Computed values

compound	space group	case	method	remark	result
Si• with Ge, O and Si back bonds near the interface of HfO₂/SiO₂ on Si₀.₇₅Ge₀.₂₅(001) coherently strained to Si	-	0.6 Å into the Si0.75Ge0.25 from interface 1, the upper (001) face of Si0.75Ge0.25 against SiO2, total charge 0, reaction: Si-H + H′2 → Si-H′ + HH′	HSE06 hybrid DFT	one path at one site in one model; an end point may not be fully relaxed; this method missed its lab check	energy of the initial state with respect to a lone neutral passivated site and a free H₂ molecule 0.56 eV; final-state energy relative to the isolated neutral passivated site and gas-phase H₂ 0.31 eV
wurtzite AlN with Be on 4.17% of the cation sites and Hf on 4.17% of the cation sites	-	stress-free, one quasi-random Al44Be2Hf2N48 cell, single domain	r2SCAN+rVV10	not checked against measurements	e33 piezoelectric coefficient 1.64 C m⁻²; e31 piezoelectric coefficient -0.59 C m⁻²; e15 piezoelectric coefficient -0.29 C m⁻²; e31,f piezoelectric coefficient of a substrate-clamped film -1.12 C m⁻²
an isolated pair of neutral Y and Pb atoms	-	lowest electronic state found, head-on collision, by centre-of-mass energy	scalar-relativistic LDA	not checked against measurements	distance of closest approach at 300 eV 0.987 Å; distance of closest approach at 1000 eV 0.736 Å; distance of closest approach at 3000 eV 0.534 Å
Pt_Ir defect 4.4 Å below the Ir(111) surface	-	-	RPBE on rescaled rev-vdW-DF2 geometries	the same calculation in rev-vdW-DF2 missed its lab check on pure metals	Pt-for-Ir substitution energy vs. solid platinum and iridium 0.22 eV
Nd-doped wurtzite GaN with Nd on 4.17% of cation sites	-	σ = 0, single SQS configuration, Ga₄₆Nd₂N₄₈	r2SCAN+rVV10	-	effective CN of Ga 4.0; mean bond length of gallium atoms 1.949 Å; effective CN of Nd 4.0; mean bond length of neodymium atoms 2.270 Å; effective CN of N 3.9; mean bond length of nitrogen atoms 1.952 Å
Cl-Si(100) surface (2×1, 1 Cl on each dimer atom)	-	etch step (*Si)2(*SiCl)Si• + NF3(g) → (*Si)2(*SiCl)SiF + NF2(g) (the dangling bond taking F from NF3), lateral cell size: 1.18 nm²	r2SCAN+rVV10	-	final-state length of the newly formed Si–F bond 1.60 Å
clean (100) face of germanium with p(2×2)-ordered buckled dimers	-	band of the Ge-Cl stretch of Cl bonded to Ge (one mode per cell) at the reacting site after the step HfCl4 → HfCl3* + Cl*, slab model with a cell area of 1.3 nm²	r2SCAN+rVV10	not checked against measurements; this method's intensities are noisy on Si and Ge, and weak ones by twofold or more; the product may have lower forms	infrared band strength per cell for out-of-plane polarisation 3.7 km/mol
alpha-Al2O3	R-3c	Fe on Al's site, charge 0, spin 5/2, about C3 symmetry, nucleus: O with 3 Al at 1.85 to 1.97 Å and 1 Fe at 2.07 Å, 2.07 Å from the atom with the most spin, mean of 3 alike	r2SCAN on HSE06 geometries	-	¹⁷O quadrupole coupling constant 2.27 MHz; Voronoi spin population of the atom 0.098 electrons
free-standing monolayer WSe2 (2H) under 4% biaxial tension	-	-	dielectric-dependent range-separated hybrid r2SCAN	such values missed their lab check	absolute VBM energy (vacuum level = 0) -5.85 eV
bare Si0.5Ge0.5(100), with buckled dimers (p(2×2))	-	recoil ejection of Si from the surface, kick along the outward normal to the Si atom, which has 2 Si-Ge and 1 Si-Si bonds to the surface and lies 0.90 Å below the highest atom, 1.22 nm² cell at 0 K	r2SCAN meta-GGA	Bader's method divides the host's own bonds unreliably	initial Bader charge of the Si recoil atom 0.03 e; mean Bader charge on the bonded Ge neighbors before the kick -0.04 e; mean Bader charge on the bonded Si neighbors before the kick 0.08 e
AlN	No. 186	lattice N atom given an initial recoil energy, B4 (wurtzite) structure, knock-on atom with 4 bonds to Al, 192-atom box at 0 K, knock-on direction [0.11 0.08 -0.19 -1], 10° from aiming at a first neighbour, Al atom at forward distance 1.9 Å and lateral offset 0.3 Å, one simulation with 51.4 eV initial kinetic energy	r2SCAN molecular dynamics	-	PKA displacement at t = 2.54 fs 0.66 Å; PKA displacement at t = 3.41 fs 0.85 Å; PKA displacement at t = 5.44 fs 1.08 Å; PKA displacement at t = 8.32 fs 1.08 Å; PKA displacement at t = 12.07 fs 1.12 Å; PKA displacement at t = 17.76 fs 1.36 Å
the transition state of the gas-phase addition MoO2I2 + H2 → MoH(O)(OH)I2	-	singlet path	ωB97X-D3(BJ)	-	absolute frequency of the imaginary mode 1710 cm^-1; d(Mo–H) of the additional bond between the reactants 1.85 Å; order of the additional molybdenum-hydrogen bond between the two reacting species from Mayer analysis 0.25; q_Hirshfeld (first reactant fragment) -0.09 e
amorphous InGaZnO4 with 6.9 OH per nm²	-	reaction O-SnMe(NMe2)2* + H2O → O-SnMe(NMe2)(OH)* + HNMe2 (co-reactant's ligand exchange; following O-H* + SnMe(NMe2)3 → O-SnMe(NMe2)2* + HNMe2; the grafted Sn is bonded to two O of the surface), 1.16 nm² cell	HSE06-D3(BJ)//r2SCAN+rVV10	r2SCAN+rVV10 missed its lab check on barriers; a higher saddle may lie on the way; one patch of a glass that a learned potential made	activation energy from the adsorbed state 0.71 eV; apparent activation energy (TS relative to the separated reactants) -0.20 eV; reverse reaction barrier relative to the adsorbed product state 0.55 eV; energetic span δE, max(E_j − E_i) with state j after state i, desorption included 0.71 eV
gas-phase reaction CH2Cl2 → CH2Cl + Cl	-	-	CCSD(T)//PBE0-D3(BJ)	-	bond strength as the dissociation enthalpy at T = 298 K 323.7 kJ mol⁻¹
amorphous Si₃N₄ with 4.3×10¹⁴ cm⁻² NH₂ and 4.3×10¹⁴ cm⁻² NH	-	reaction [C5H7O2]* + Mo(PhEt)2 → [C5H7O2]Mo(PhEt)* + PhEt (Mo(PhEt)2 = bis(ethylbenzene)molybdenum) at a full inhibitor layer of acetylacetone (enol) (bound by Hacac + NH2* → C5H7O2* + NH3; 3.4 per nm²), less one molecule per cell,, 1.16 nm² slab cell, gas phase at 10 Pa	transition-state theory on rev-vdW-DF2//r2SCAN+rVV10	not checked against measurements; crowded by its periodic images; from a constrained structure, not a true saddle; its edge-sharing tetrahedra may be unusually reactive; one patch of a glass that a learned potential made; the slab has a lower form; the top may be a constrained point on the way into the layer; with estimated vibrations	Arrhenius activation energy E_a with the adsorbed state as initial state, T = 250 °C 1.39 eV; log10 of the surface reaction rate constant relative to the adsorbed state, k in s⁻¹, T = 250 °C -1.8
heavily doped GaAs (F-43m) with 1.56% substitution of Ga by Zn ([Zn] = 3.4×10²⁰ cm⁻³)	-	neutral dopants on a regular lattice, r2SCAN cell of the dopant-free crystal, SOC off	TASK on r2SCAN geometries	not checked against measurements	hole Fermi energy measured down from the top of the valence band 0.147 eV; depth of E_F below the CB edge 1.667 eV
RuCpEt(CO)2 adsorbed on dried amorphous SiO2, with strained, exposed Si and 1.4 free OH per nm²	-	coverage 0.69 per nm², intact	rev-vdW-DF2//r2SCAN+rVV10	the same calculation in r2SCAN+rVV10 missed its lab check; one small patch, and a learned potential made the glass; the surface is metastable, as it has a lower form	binding energy to the surface (negative if bound) -0.78 eV
a-InGaZnO (In:Ga:Zn = 3:1:2)	-	O atom (bonded to 3 In and 1 Zn at 2.09 to 2.29 Å), no defects, quench #2	r2SCAN meta-GGA	such values missed their lab check; a learned potential made the glass	¹⁷O quadrupolar coupling constant C_Q 4.10 MHz; asymmetry parameter η of the electric field gradient tensor 0.33
amorphous In-Ga-Zn oxide (In:Ga:Zn = 4:1:1)	-	In atom (bonded to 6 O; to 5 O without the defect; 3.91 Å from the defect) at interstitial H (charge -1; as H on metal; nearest metals In at 1.8 Å, In at 2.0 Å, In at 2.4 Å, In at 3.2 Å and In at 3.6 Å)	LAK on r2SCAN geometries	such values missed their lab check, which had only other elements; a learned potential made the glass; the structure isn't a minimum in HSE06; usually not the lowest form at this charge; includes a lasting rearrangement of the glass	¹¹⁵In NMR quadrupolar coupling parameter C_Q -205 MHz
the reaction cyclo[C(CHCH3)CHCHCHCH]* + O* → cyclo[C(CHCH2)CHCHCHCH]* + OH* on Rh(211)	-	-	harmonic transition-state theory on r2SCAN+rVV10//rev-vdW-DF2	the same calculation in rev-vdW-DF2 missed its lab check on barriers; the slab's lower magnetic state isn't used	log10 of the forward rate constant in s⁻¹ at 200 °C, per site at unit coverages 1.2; log10 of the forward rate constant in s⁻¹ at 300 °C, per site at unit coverages 3.1; log10 of the forward rate constant in s⁻¹ at 400 °C, per site at unit coverages 4.5; log10(k_rev/s⁻¹) at 300 °C, per site at unit coverages -1.6
gaseous OsF5	-	name: osmium pentafluoride	binary-encounter-Bethe (BEB) theory on Hartree-Fock orbitals with an ωB97M-V threshold	not checked against measurements; Hartree-Fock's electronic state may differ from DFT's	total electron ionization cross section at 200 eV 7.71 Å²; total electron ionization cross section at 500 eV 5.26 Å²; total electron ionization cross section at 1000 eV 3.40 Å²
shorted metal/GaN/metal structure ((0001)-oriented wurtzite film, Hf(0001) electrodes)	-	8 cation planes thick, hcp Hf strained to fit the film, single domain	PBEsol with a finer k-mesh on r2SCAN+rVV10 geometries	the same calculation in HSE06 missed its lab check; an interface reacted; a band edge may be pinned at the Fermi level; in GaN, electron barriers came out too high and hole barriers too low	electron barrier Φ_e at the interface with negative bound polarization charge 0.31 eV; n-type Schottky barrier with polarisation pointing towards the interface 1.43 eV; E_F − E_V at the interface that the polarisation points away from 1.58 eV; hole Schottky barrier height with polarization pointing toward the interface 0.46 eV
gas-phase reaction AlF3(NMe3) → AlF3 + NMe3	-	-	PBE0-D3(BJ)	-	r(Al-N), leaving ligand, reactant geometry 1.984 Å; summed Wiberg-Mayer bond order to the departing ligand 0.39; relaxed force constant of the breaking bond 161 N/m; sum of Bader atomic charges over the leaving ligand in the reactant 0.06 e; electronic dissociation energy with fragments kept at their geometries in the reactant 239 kJ mol⁻¹
Mo2RuB2	Pnnm	r2SCAN structure, axes c < a < b	HSE06 hybrid DFT	-	G/A (ballistic) across (001) 0.776 ×10¹⁵ S/m²; G/A (ballistic) across (100) 0.432 ×10¹⁵ S/m²; G/A (ballistic) across (010) 0.621 ×10¹⁵ S/m²; G/A (ballistic) across (110) 0.526 ×10¹⁵ S/m²; G/A (ballistic) across (101) 0.723 ×10¹⁵ S/m²; G/A (ballistic) across (011) 0.756 ×10¹⁵ S/m²
the gas-phase dissociative ionization e⁻ + P2H4 → PH2PH⁺ + H + 2 e⁻	-	parent molecule: diphosphane	ωB97M-V//ωB97X-D3(BJ)	not checked against measurements	thermochemical threshold E_th(0 K) 11.24 eV
Y-doped wurtzite AlN with Y on 8.33% of cation sites	-	film orientation (0001), -3% biaxial strain, single quasi-random Al₄₄Y₄N₄₈ supercell, mono-domain	r2SCAN+rVV10	this method missed its lab check	d33,f along the film normal 2.84 pm/V
AlN with 16.7% cation-site La doping in the layered-hexagonal (h-BN-type) phase, layers held planar	-	lattice-matched in plane to wurtzite (0001), biaxially strained by 0%, one SQS supercell (Al₄₀La₈N₄₈)	DFT-LDA	not checked against measurements	relative energy with respect to the wurtzite film 424.4 meV per formula unit
gas-phase dissociation PCl2(OtBu) → PCl(OtBu) + Cl	-	-	PBE0-D3(BJ)//ωB97X-D3(BJ)	not checked against measurements	BDE(0 K) 3.43 eV
gas-phase reaction Ti(OMe)4 + H2 → TiH(OMe)3 + MeOH	-	-	transition-state theory on CCSD(T)//PBE0-D3(BJ)	not checked against measurements	log10 of the pseudo-first-order rate coefficient (s⁻¹) at 200 °C under 100 Pa of the co-reactant -11.9; log10 of the pseudo-first-order rate coefficient (s⁻¹) at 300 °C under 100 Pa of the co-reactant -9.1; log10 of the pseudo-first-order rate coefficient (s⁻¹) at 400 °C under 100 Pa of the co-reactant -7.1
otherwise H-covered 4H-SiC(000-1) with bilayer steps	-	reaction SiH2(g) → SiH2* (addition to dangling bonds; the Si atom bridges the two sites) at two neighbouring atoms of a step's edge (bare Si and bare Si), 2.62 nm² cell	HSE06-D3(BJ)//r2SCAN+rVV10	not checked against measurements; a structure isn't fully relaxed; its electronic state is in doubt; one of the step's bonds has already formed	adsorption energy prior to reaction, negative for binding -2.93 eV
single gas-phase pair of neutral N and Ga atoms	-	lowest state identified, atoms colliding head-on, vs. initial relative kinetic energy	scalar-relativistic CCSD(T)	not checked against measurements	distance of closest approach at 1000 eV 0.3796 Å; distance of closest approach at 3000 eV 0.2354 Å
baddeleyite (ZrO₂)	-	substitutional sulfur on the oxygen site (SO), most stable geometry for each charge state	HSE06 hybrid DFT	not checked against measurements	relaxation volume in charge state 0 3.6 Å^3; formation energy sensitivity to equibiaxial tensile strain in the (001) plane for the defect with charge 0, ∂E_form/∂ε -280 meV/%; dE_f/dε (uniaxial stress ∥ [100], tensile ε > 0, q = 0) -2 meV/%